First-principles data

We ran r2SCAN meta-GGA on MnLiSe<sub>2</sub> (I4<sub>1</sub>/amd, tetragonal) and found that its volume is 19.0 Å³/atom.